DFT results

| formula | space group | case | theory | remark | result |
|---|---|---|---|---|---|
| GaEt3 adsorbed on dried amorphous SiO2, with strained, exposed Si and 1.4 free OH per nm² | - | coverage 0.69 per nm², reacted: split into GaC4H10 (on O) and C2H5 (on Si), 1 Ga-C bond opened | ωB97M-V//r2SCAN+rVV10 | the same calculation in r2SCAN+rVV10 missed its lab check; one small patch, and a learned potential made the glass; the surface is metastable, as it has a lower form; other products may be lower | adsorption energy of the reacted state relative to the gas-phase molecule (negative if exothermic) -3.42 eV |
| the aqueous cleavage of the Si-O bond of Si(OSiH3)3-OH (a cluster model of SiO2) by F⁻ | - | 3 further explicit waters, etchant at 1 mol/L, associative path | DLPNO-CCSD(T)/CBS//B3LYP-D4 plus ωB97M-V/SMD solvation | this method missed its lab check | Gibbs free energy barrier at 25 °C (largest rise from the reactants or any preceding minimum) 98.0 kJ mol⁻¹; log10 of the per-bond transition state theory rate in s⁻¹ at 25 °C in 1 M etchant -4.4 |
| a-InGaZnO (In:Ga:Zn = 1:3:6) | - | O atom (neighbours Ga at 1.79 Å (which has 4 O), Zn at 1.89 Å (4 O), Zn at 1.92 Å (3 O); 2.54 Å from the defect) at interstitial H (charge -1; as H on metal; nearest metals Zn at 1.7 Å, Zn at 1.7 Å, Ga at 2.6 Å, Zn at 2.7 Å and Ga at 3.0 Å) | r2SCAN meta-GGA | such values missed their lab check; a learned potential made the glass; usually not the lowest form at this charge | electric quadrupole coupling constant C_Q of the O-17 nucleus 3.76 MHz; asymmetry ηQ of the quadrupole coupling tensor 0.70 |
| CH4 adsorbed on fluorinated anatase TiO2(101), with 5.2 terminal F and 5.2 bridging F per nm² | - | coverage 0.86 per nm², intact | r2SCAN+rVV10 | not checked against measurements | E_slab+ads − E_slab − E_ads,free -0.13 eV |
| InGaZnO4 | P2/m | zinc-on-gallium antisite adjacent to a zinc-on-gallium antisite, Ga and Zn ordered in rows, charge 0, spin 1, about C2h symmetry, nucleus: O with 3 Zn at 2.01 to 2.04 Å, with the most spin, mean of 2 alike | HSE06 hybrid DFT | - | smallest-magnitude principal value of the ¹⁷O hyperfine tensor 30.6 MHz; intermediate-magnitude principal value of the ¹⁷O hyperfine tensor 35.8 MHz; principal component of A(¹⁷O) with the largest absolute value -147 MHz; core correction A1c to the ¹⁷O Fermi-contact hyperfine coupling 53.5 MHz |
| Pca2_1 ZrO2 (010) slab in vacuum (6 cation layers) | - | polar axis c, with 1 HF taken up on each face per 27 Å² cell | one-shot HSE06 on r2SCAN+rVV10 orbitals and geometries | not checked against measurements; sensitive to the arrangement of H; the k-mesh can miss a band edge | average bulk-based EA of the two surfaces 3.33 eV |
| Ru(tmm)(CO)3 adsorbed on Ru(0001) precovered with 1.9 tmm per nm² | - | 1.59 nm² cell, tmm: trimethylenemethane | r2SCAN+rVV10//rev-vdW-DF2 | the same calculation in rev-vdW-DF2 missed its lab check on clean surfaces; an adsorbed state may be short-lived | change in adsorption energy relative to the clean surface (positive = weaker binding) 0.20 eV |
| bilayer of a-Al2O3 on top of a-InGa3Zn2O8 | - | O atom (bonded to 1 Ga at 1.88 Å, 1 Zn at 1.99 Å and 1 In at 2.17 Å; 4.3 Å into the amorphous InGa3Zn2O8 from the interface) in a stack | HSE06 ΔSCF | atoms' shifts narrowly missed their lab check; one small model of the interface | O 1s core-electron binding energy shift (ΔCEBE), with the a-InGa3Zn2O8 interior average set to zero -0.45 eV |
| diffusion of the interstitial N along the Σ5 (310)[001] symmetric tilt grain boundary in L12 Al3Sc | - | - | RPBE | not checked against measurements | ΔE_seg (reference: same defect in bulk Al3Sc, negative = segregation favored) -1.02 eV |
| HfCl4 adsorbed on bare TiN(111), ending in Ti | - | coverage 1.08 per nm², intact | r2SCAN+rVV10 | the program warned about an electronic state; partly dissociated, with a bond stretched by over 18%; may include a change of the slab's magnetic state; the slab's magnetism is unchecked; the slab's magnetism is probably much exaggerated; at best metastable, as a reacted form is lower in r2SCAN+rVV10 | shortest interfacial Hf-Ti bond, adsorbate Hf to substrate Ti 2.67 angstrom; shortest interfacial Cl-Ti bond, adsorbate Cl to substrate Ti 2.50 angstrom; largest Hf-Cl bond length change, adsorbed minus free molecule 0.549 angstrom |
| gaseous Al(CH3)2Cp | - | - | ωB97X-D3(BJ) | - | molecular dipole moment 0.93 D |
| MgO | - | diffusion of the Al(Mg)-v(Mg) complex, path: the lowest for long-range travel, charge -1 | DFT (PBEsol) | a rival form or path lies close; not checked against measurements | lowest eigenvalue of the saddle-point elastic dipole tensor relative to the orientation-averaged ground state (positive for lattice expansion) 1.1 eV; middle eigenvalue of ΔP = P_saddle − ⟨P_ground state⟩, with ⟨ ⟩ the average over orientations (positive for lattice expansion) 5.5 eV; largest principal value of the saddle-point elastic dipole tensor relative to the orientationally averaged ground-state dipole tensor (positive for lattice expansion) 11.8 eV |
| Ir(111)-(2×2) with 0.25 ML of O in fcc sites | - | surface Ir atom (bonded to 9 Ir, and to I of the adsorbate; 1.2 Å below the adsorbate-free surface's top heavy atom) beside intact adsorbed SiH2I2, coverage 0.98 per nm² | RPBE ΔSCF on r2SCAN+rVV10 geometries | its lab check passed, but had no case like this; at best metastable, as a reacted form is lower | binding energy of the Ir 4f7/2 photoemission line (zero at the Fermi level, calibrated using one measured line) 60.41 eV; Ir 4f7/2 binding energy shift relative to the substrate peak -0.40 eV |
| β-Si3N4 | - | oxygen at an interstitial site adjacent to carbon substituting for nitrogen, charge 0, spin 1/2, on the N site with 3 Si at a mean 1.74 Å, about Cs symmetry, nucleus: Si with 4 N at 1.73 to 1.74 Å, 4.81 Å from the atom with the most spin, mean of 2 alike | r2SCAN on HSE06 geometries | - | integrated spin magnetization in the atom's Voronoi volume 0.003 electrons |
| clean Al(111) | - | Al atom (bonded to 2 C and Cl) of intact adsorbed AlMe2Cl, coverage 0.91 per nm² | PBEsol ΔSCF on r2SCAN+rVV10 geometries | its lab check passed, but had no case like this | binding energy of the Al 2p3/2 photoemission line (zero at the Fermi level, calibrated using one measured line) 72.92 eV; Al 2p3/2 binding energy shift relative to the substrate peak 0.27 eV |
| chd adsorbed on Ni(111) | - | chd: 1,3-cyclohexadiene | r2SCAN+rVV10//rev-vdW-DF2 | the same calculation in rev-vdW-DF2 missed its lab check | chemisorption or physisorption energy (negative if bound) -1.96 eV; formation energy relative to CH4(g) and H2(g) 5.44 eV |
| a-InGaZnO (In:Ga:Zn = 4:2:3) | - | O atom (bonded to 1 In, 1 Ga and 1 Zn; 3.89 Å from the defect) at interstitial H (charge -1; as a hydroxyl; nearest metals Ga at 2.4 Å, Zn at 2.5 Å, Ga at 2.8 Å, Ga at 2.9 Å and In at 3.0 Å) | r2SCAN meta-GGA | such values missed their lab check; a learned potential made the glass; it may ionize in a larger cell; metals trap two of the electrons, and in HSE06 such forms are almost never as stable as charge +1; includes a lasting rearrangement of the glass | electric quadrupole coupling constant C_Q of the O-17 nucleus 6.84 MHz; asymmetry ηQ of the quadrupole coupling tensor 0.30 |
| Rh(acac)(cod) adsorbed on Rh(111) | - | acac: acetylacetonate, cod: 1,5-cyclooctadiene | rev-vdW-DF2 | this method missed its lab check | chemisorption or physisorption energy (negative if bound) -2.69 eV; formation energy relative to Rh(s), CH4(g), H2O(g) and H2(g) 10.86 eV |
| polar orthorhombic ZrO2 (space group Pca2_1) with 3.12% of the cations replaced by Lu and 3.12% by Nb | - | stress-free, one quasi-random Zr30LuNbO64 cell, uniform polarization reversal through the tetragonal structure | r2SCAN+rVV10 | this method missed its lab check; real films switch at far lower fields | theoretical intrinsic coercivity from the steepest slope of the polarization-reversal path, forward 10.4 MV/cm; intrinsic coercive field for backward switching, from the steepest slope of the energy path 10.4 MV/cm |
| gaseous BH(PH3) | - | name: hydrido(phosphine)boron | PBE0-D3(BJ)//ωB97X-D3(BJ) | not checked against measurements | vertical ionization energy 7.43 eV; adiabatic ionization potential 7.15 eV; vertical first electron affinity 0.02 eV; adiabatic electron affinity EA_ad 0.37 eV; VDE (anion) 0.57 eV |
| clean Si(001)-2×1 | - | reaction SiCl4(g) → SiCl3* + Cl* (dissociative adsorption; the two halves go to the two atoms of one dimer) at whichever two nearby dimer atoms give the lowest path (bare Si and bare Si), 2.36 nm² cell | HSE06-D3(BJ)//r2SCAN+rVV10 | not checked against measurements | adsorption energy before reaction (negative if bound) -0.61 eV; reaction energy from separated reactants to product -2.80 eV |
| N on O's site in amorphous In-Ga-Zn oxide (In:Ga:Zn = 2:1:1) | - | charge 0, with N bonded to Zn at 1.95 Å, In at 2.09 Å, In at 2.16 Å, In at 2.35 Å | r2SCAN meta-GGA | a learned potential made the glass | Bader charge of that N -1.23 e |
| bare NiAl(110) | - | surface Al atom (bonded to 6 Ni and 4 Al; level with the surface's top heavy atom; one of 8 alike) | RPBE ΔSCF on r2SCAN+rVV10 geometries | its lab check passed, but had no case like this; its calibration, in a metal, may not carry over | binding energy of the Al 2p3/2 photoemission line (zero at the Fermi level, calibrated using one measured line) 72.33 eV |
| SiH2Cl adsorbed on the Mo(111) surface | - | - | r2SCAN+rVV10//rev-vdW-DF2 | the same calculation in rev-vdW-DF2 missed its lab check | formation energy referenced to gas-phase SiH4, HCl and H2 -4.04 eV |
| cleavage of the Si–Si bond in the Si cluster model Si(OH)3-SiH3 by aqueous HF2⁻ | - | 4 further explicit waters, etchant at 1 mol/L, associative path | B3LYP-D4/C-PCM | this method missed its lab check | Gibbs free energy rise ΔG (25 °C, between the two barrier-defining points of ωB97M-V) 69.4 kJ mol⁻¹ |
| an O vacancy near the interface of amorphous HfO2 on amorphous In2O3 | - | 0.0 Å into the amorphous HfO2 from interface 1, total charge +1, reaction: H in the O vacancy → the vacancy + H on a nearby anion | r2SCAN + harmonic transition-state theory | one path at one site in one model; may include a change elsewhere in the stack; more than one step, with one saddle converged; only H's modes are counted; no tunnelling; not checked against measurements | KIE (kH/kD) of the forward reaction at 125 °C 1.5; KIE (kH/kD) of the forward reaction at 400 °C 1.5 |
| gaseous BCl3(PH3) | - | name: trichloro(phosphine)boron | ωB97M-V//ωB97X-D3(BJ) | - | chlorine 3p content of the orbital vacated by vertical electron removal 70 %; phosphorus 3p content of the orbital vacated by vertical electron removal 19 %; phosphorus 3s content of the orbital vacated by vertical electron removal 5 %; root-mean-square orbital radius r_rms of the electron removed by vertical ionization 2.1 angstrom |
| Si (Fd-3m) with Bi on 1.56% of the Si sites (7.7×10²⁰ cm⁻³) | - | periodic array of neutral dopants, at the undoped r2SCAN lattice, no spin-orbit coupling | HSE06 on r2SCAN geometries | not checked against measurements | Fermi level position above the CBM 0.226 eV |
| bilayer of a-ZrO2 on top of a-Al2O3 | - | O atom (bonded to 3 Zr at 2.09 to 2.20 Å; 3.2 Å from the defect's centre; 2.5 Å into the amorphous ZrO2 from the interface) at an O vacancy (charge +2; 0.3 Å into the amorphous Al2O3 from the interface) in a stack | r2SCAN ΔSCF on HSE06 geometries | atoms' shifts narrowly missed their lab check; one small model of the interface; includes a wider rearrangement of the stack; atoms move off their sites; the defect has rebonded away from its first site; not converged with the cell's size | O 1s chemical shift relative to the same atom in the absence of the defect 0.90 eV |
| Ru2NbAl | Fm-3m | r2SCAN structure | LAK | its Fermi surface is small, so slight doping could change this greatly; it has a gap, or nearly one, in some functional, so may be no metal | mean Fermi velocity vF 3.23 ×10⁵ m/s |
| AlN | - | missing nitrogen atom adjacent to boron substituting for aluminum, charge +3, atom: N with 1 B at 1.53 Å and 3 Al at 1.97 to 1.98 Å, 1.5 Å from the defect | r2SCAN ΔSCF | such values missed their lab check | ΔEB(N 1s) relative to the perfect crystal 2.10 eV; initial-state contribution to the N 1s core-level shift relative to the perfect crystal 2.19 eV; ΔEB(N 1s) due to final-state effects (vs. the pristine host) -0.09 eV |
| the aqueous cleavage of the In-O bond of In(OH)2(H2O)-OSn(OH)3 (a cluster model of an oxide of In, Ga, Zn or Sn, such as IGZO or ITO) by HF | - | 3 further explicit waters, etchant at 1 mol/L, a path on which the metal first binds the new group | r2SCAN-D4/SMD//B3LYP-D4 | this method missed its lab check; the metal has fewer neighbors than in many solids, so may react far more easily than its film; the metal may hold too few waters; ωB97M-V's barriers on metals are below measured ones; forms with a further bridge, which can be much lower, were left out | Gibbs free energy barrier at 25 °C (largest rise from the reactants or any preceding minimum) 43.9 kJ mol⁻¹; log10 of the per-bond transition state theory rate in s⁻¹ at 25 °C in 1 M etchant 5.1 |